| crystal | system | functional | remark | quadrupole coupling C_Q of ⁷¹Ga [MHz] |
|---|---|---|---|---|
| a-InGaZnO4 (cooling rate 270 K/ps) | Ga atom (bonded to 5 O at 1.83 to 2.03 Å), defect-free, melt-quenched sample 1 | HSE06 on r2SCAN geometries | such values missed their lab check; a learned potential made the glass | -10.0 |